Cl at the Σ11 (113)[1-10] symmetric tilt grain boundary in fcc Cu (one solute atom per 0.85 nm²) was studied in r²SCAN (remark: this method missed its lab check), where its segregation energy from a substitutional site in bulk Cu (negative if bound) (most stable site) equals -0.51 eV.